Simulation summary

Be2MgS3 (Cmc2_1, No. 36) by HSE -> net moment 0.0 μB per atom
hexagonal VSi2 by GGA-PBEsol -> net moment 0.0 μB per atom
Al12MgSc3 (Im-3m, No. 229) by r²SCAN -> net moment 0.0 μB per atom
Be12Ir3NbLa2 (P6/mmm, No. 191) by r²SCAN -> net moment 0.0 μB per atom
Pd6BH3 (P31m, No. 157) by r²SCAN -> net moment 0.0 μB per atom
ZnMgO2 (P3m1, No. 156) by HSE -> net moment 0.0 μB per atom
Nb3MnS6 (P6_322, No. 182) by r²SCAN -> net moment 0.4 μB per atom
ZnSb2 (P4_12_12, No. 92) by r²SCAN -> net moment 0.0 μB per atom